Calculations on Fe3Cu3Sb2As (space group P-6) with GGA-PBEsol (remark: not the ground state) yield a formation energy per atom of 0.28 eV per atom.
With r²SCAN+D3(BJ), we obtain for KRbAl2S4 (space group Pm) (remark: doubtful: it relaxed to a cell whose proportions differ from the given one's by over 8%) a formation energy per atom of -1.53 eV per atom.